First-principles data

YThSi2 in Cmcm
functional: DFT (r2SCAN)
volume: 22.9 Å³/atom